Calculated properties

Formula; Space group; Functional; ω_p [eV]; RMS Fermi velocity [×10⁵ m/s]; Product of resistivity and mean free path [×10⁻¹⁶ Ω m²]; Minimum plasma energy ħω_p [eV]; Maximum plasma energy ħω_p [eV]; ρ_0λ along the best axis [×10⁻¹⁶ Ω m²]
Nb6NiCu; I4/mmm; r2SCAN meta-GGA; 4.35; 3.45; 10.3; 3.56; 4.69; 8.88
Sc6Co2In; Immm; r2SCAN meta-GGA; 1.54; 1.58; 36.1; 1.45; 1.67; 30.6
Zr2TiNi2Pd2As4; Pm; r2SCAN meta-GGA; 0.88; 2.17; 149; 0.69; 1.03; 109
Y2Ir4GeSi3; P-4m2; r2SCAN meta-GGA; 4.03; 5.12; 16.4; 2.11; 4.71; 12.2